Simulation summary

Rb2HgAcF8 (#2) / r2SCAN shifted to the HSE06 gap / computed E_onset − Eg 0.28 eV / energy at which direct absorption first reaches 10 per micrometre 3.36 eV / direct absorption coefficient at 589 nm 0.00 per μm / photovoltaic efficiency limit of a 0.5 μm film from direct optical transitions 10.8 %
KBa2Ta3O10 (#123) / r²SCAN / electron DOS effective mass 0.87 m₀ / effective density of states at the conduction band edge at 300 K 2e+19 cm^-3 / energy difference between the first and second conduction bands 0.64 eV / valence-band hole effective mass 2.2 m₀ / mh* (DOS) 4.0 m₀ / effective density of states for holes at T = 300 K 2e+20 cm^-3
CoSb2O6 (#162) / r2SCAN+U shifted to the HSE06 gap / real part of the refractive index at 589 nm with the electric field perpendicular to c 2.04 / c-axis refractive index at 589 nm 1.96
Cu2HgSnTe2Se2 (#42) / r2SCAN+rVV10 / elastic shear modulus 19.8 GPa / Young's modulus 53.2 GPa / Poisson's ratio ν 0.34 / density ρ 6.61 g/cc / bulk modulus of elasticity 56.4 GPa / Ranganathan–Ostoja-Starzewski anisotropy index 0.87
Cs4SrH6 (#167) / HSE06 / computed VBM–CBM gap 3.99 eV
Ba4Pd3Cu (#25) / r²SCAN / mean net atomic charge of Ba from Bader analysis 1.12 e / mean net atomic charge of Pd from Bader analysis -1.23 e / mean net atomic charge of Cu from Bader analysis -0.80 e
C3H5N9O4 (P21/m) / r2SCAN+rVV10 / E_hull 487 meV per atom / cohesive energy (E_coh) 4.35 eV per atom / density ρ 1.99 g/cc
YPdBC (#129) / r²SCAN / average QTAIM atomic volume of Y 13.9 Å^3 / average QTAIM atomic volume of Pd 16.4 Å^3 / average QTAIM atomic volume of B 5.8 Å^3 / average QTAIM atomic volume of C 18.1 Å^3
La2MgIn (#123) / r²SCAN / NN La–In separation 3.44 Å / NN La–Mg separation 3.44 Å
Pd9Si2 (#62) / r²SCAN / mean net atomic charge of Pd from Bader analysis -0.23 e / mean net atomic charge of Si from Bader analysis 1.06 e
MgZn4Ga2 (#2) / r²SCAN / average QTAIM atomic volume of Mg 6.8 Å^3 / average QTAIM atomic volume of Zn 15.7 Å^3 / average QTAIM atomic volume of Ga 22.8 Å^3
CaMg3Si4O12 (#5) / r2SCAN + SOC / spin-splitting energy ΔE (VB) 2 meV / CB spin splitting 0.00 meV
Cs2TaCl4F2 (#12) / r2SCAN+rVV10 / E_hull 18 meV per atom / cohesive energy (E_coh) 4.37 eV per atom / density ρ 4.08 g/cc / formation enthalpy with spin-orbit coupling -2.492 eV per atom
SrRhGe2 (#63) / r²SCAN / mean atomic volume 21.1 Å³ per atom
CaAl11 (#141) / r²SCAN / 450 nm reflectance 84 % / 550 nm reflectance 85 % / 633 nm reflectance 86 % / 650 nm reflectance 86 %
Ca2Pt4AlSi3 (#115) / r²SCAN / hyperbolic bandwidth 0.00 eV / average imaginary part of the interband relative permittivity (800–2500 nm) 45